Computed values

missing O atom with N added, near the boundary of amorphous Al₂O₃ on amorphous InGaZnO₄, 0.4 Å into the amorphous Al2O3 from interface 2 | r2SCAN (remark: one site in one model; includes a wider rearrangement of the stack; an unsure charge correction; a lower structure may be missing; not checked against measurements) | ΔE of the passivation reaction with N₂ molecules as reference, E_F = midgap of a-InGaZnO₄ (ΔE < 0 exothermic): 2.25 eV | defect passivation energy using NH₃ precursor, 3/2 H₂ released, mid-gap Fermi level of amorphous InGaZnO₄ (negative = energy released): 3.24 eV
V_O–N complex near the a-SiO₂/a-InGaZnO₄ interface, model 2, 2.3 Å into the amorphous InGaZnO4 from interface 1 | HISS (remark: one site in one model; the defect moves or rebonds away from this site; an unsure charge correction; a lower structure may be missing; includes a wider rearrangement of the stack; not checked against measurements) | ΔE of the passivation reaction with N₂ molecules as reference, E_F = midgap of a-InGaZnO₄ (ΔE < 0 exothermic): 3.64 eV | defect passivation energy using NH₃ precursor, 3/2 H₂ released, mid-gap Fermi level of amorphous InGaZnO₄ (negative = energy released): 4.87 eV